{"formula": "rhombohedral ZnZrF6 (zinc fluorozirconate)", "sg": "R-3, No. 148", "xc": "r2SCAN", "remark": "without LO-TO splitting", "highest-frequency Γ mode without LO–TO splitting [cm⁻¹]": 642}
{"formula": "tetragonal CaInLi2S4", "sg": "I-42m, No. 121", "xc": "HSE06", "remark": "without LO-TO splitting", "highest-frequency Γ mode without LO–TO splitting [cm⁻¹]": 381}